Calculated properties

At the RPBE//rev-vdW-DF2 level, CH₃CH₂OH(ads) → CH₃CH₂O(ads) + H(ads) on the Pt(111) surface (remark: the reactant is unbound in this method, so this means little) shows an Ea from the adsorbed reactant of 0.89 eV.
At the r2SCAN level, an O atom (bonded to 3 Ga; 2.80 Å from the defect) at an O vacancy holding two H (charge 0; as two H on metals; the missing O was bonded to 3 Ga and 1 Zn; nearest metals Ga at 1.7 Å, Ga at 2.0 Å, Ga at 2.4 Å, Zn at 2.7 Å and Ga at 3.5 Å) in a-In–Ga–Zn–O with cation ratio In:Ga:Zn = 1:4:1 (remark: such values missed their lab check; a learned potential made the glass) shows a ¹⁷O QCC (C_Q) of 3.15 MHz and a ηQ of 0.45.
At the r2SCAN level, an O atom (bonded to 1 In, 1 Ga and 2 Zn; to 1 In and 2 Zn without the defect; 3.61 Å from the defect) at interstitial H (charge +1; as a hydroxyl; nearest metals Ga at 2.3 Å, Ga at 2.6 Å, In at 2.8 Å, Zn at 2.9 Å and In at 3.0 Å) in amorphous InGaZnO4 (cooled at 3 K/ps) (remark: not checked against measurements; a learned potential made the glass; includes a lasting rearrangement of the glass; without the cell's charged background, about 0.2 eV higher per unit of positive charge; with the core hole its sign may differ) shows an initial-state O 1s core-level binding energy shift relative to the O average in the defect-free film of 0.17 eV and a defect-induced initial-state shift in the O 1s binding energy of the same atom of 1.10 eV.
At the transition-state theory with Eckart tunneling on r2SCAN-D4//ωB97X-D3(BJ) level, the gas-phase ligand exchange TaCp(CO)4 + AlH3 → TaH(CO)4 + AlH2Cp (remark: not checked against measurements; in ωB97M-V at 300 °C it's limited by the products' separation, so only an upper bound) shows a log₁₀ of the second-order rate constant (cm³ molecule⁻¹ s⁻¹) in the infinite-pressure limit at 100 °C of -37.9, a log₁₀ of the second-order rate constant (cm³ molecule⁻¹ s⁻¹) in the infinite-pressure limit at 200 °C of -31.4, a log₁₀ of the second-order rate constant (cm³ molecule⁻¹ s⁻¹) in the infinite-pressure limit at 300 °C of -27.0 and a log₁₀ of the second-order rate constant (cm³ molecule⁻¹ s⁻¹) in the infinite-pressure limit at 400 °C of -24.0.
At the r2SCAN level, the (112̄1)/[11̄00] symmetric tilt GB in hcp Ti (pulled along its normal at 0 K with the lateral lattice held, 36-site bicrystal 5.1 Å across at its narrowest with boundaries 13 Å apart, 450 eV cutoff, strain counted from the clean bicrystal's length, tension positive) (remark: a lower structure of the boundary may exist; the cell's two boundaries interact) shows a tensile stress at 30% strain of 17.9 GPa and a tensile stress at 33% strain of 18.4 GPa.
According to PBEsol + non-self-consistent spin-orbit coupling on rescaled r2SCAN geometries, a freestanding 0.48-nm-thick (101̄0)-oriented thin film of hexagonal Re in #194 (4 atomic layers, both faces Re-terminated and cut 0.80 Å above the next layer, 300 K, current along [0001]) (remark: not checked against measurements) has a ballistic conductance per unit width at E − EF = -0.2 eV of 6.59 G₀/nm, a ballistic conductance per unit width at E − EF = -0.1 eV of 6.00 G₀/nm, a ballistic conductance per unit width at E − EF = +0.1 eV of 5.19 G₀/nm and a ballistic conductance per unit width at E − EF = +0.2 eV of 6.48 G₀/nm.
According to transition-state theory on r2SCAN+rVV10, a single Hf adatom on monolayer 1T-SnS2 (remark: this method missed its lab check on barriers; may depend on the cell and k-mesh; the prefactor is assumed, and may be tenfold off) has a hopping rate per path in the easiest direction at 25 °C of 0.24 s⁻¹, a hopping rate per path in the easiest direction at 100 °C of 150 s⁻¹, a hopping rate per path in the easiest direction at 250 °C of 250000 s⁻¹ and a hopping rate per path in the easiest direction at 400 °C of 1.6e+07 s⁻¹.
At the optB86b-vdW on r2SCAN geometries level, Ir diffusion by exchange with a vacancy in cubic AlSc in #221 (on Sc's site, paired with a vacancy of Sc) (remark: the same calculation in r2SCAN missed its lab check; may not be converged with the cell's size) shows an activation energy of diffusion at a fixed vacancy concentration of 1.09 eV.